Q: What does DFT-PBEsol give for AgCo in Pm-3m?
A: The density of states at the Fermi level is 0.907 states/eV per atom, the mean Fermi velocity is 3.480 10⁵ m/s, the spin polarisation near the Fermi level is -69.32 %, the largest spin moment on one atom is 1.654 μB and the energy relative to the Cmmm structure is 49.78 meV/atom.

Q: What does DFT-PBEsol give for AlIn5Pt3 in P3m1 (uniaxial strain ε = -1.5% along [0001])?
A: The density of states within about 0.2 eV of the Fermi level is 0.385 states/eV per atom and the uniaxial stress, positive in tension is -1.273 GPa.

Q: What does DFT-PBEsol give for SnInAu2 in P4/mmm?
A: The mean Fermi velocity is 11.16 10⁵ m/s.

Task: estimate the DFT-PBE result for ordered Ga0.4Al0.6P0.6As0.4 in R3m (uniaxial strain ε = +1.5% along [0001]).
Answer: mean transverse strain -0.273 %

Task: estimate the WC result for WZrC2 in Pmm2.
Answer: density of states within about 0.2 eV of the Fermi level 0.762 states/eV per atom and mean Fermi velocity 2.915 10⁵ m/s

Q: What does DFT-PBEsol give for ordered Mg0.5Cd0.5SnO3 in Pmn2_1?
A: The lattice constant a is 7.830 Å, the lattice constant b is 5.525 Å, the lattice constant c is 5.373 Å, the density is 6.717 g/cm³, the mean distance to the nearest neighbour is 2.085 Å and the shortest distance from O to its first shell of neighbours is 2.051 Å.

Task: estimate the WC result for L12 Ni3Pt in Pm-3m.
Answer: volume 11.7 Å³ per atom

Task: estimate the DFT-PBEsol result for NbTaO5 in Pmn2_1 (-1.5% equibiaxial strain in (010)).
Answer: volume 13.6 Å³ per atom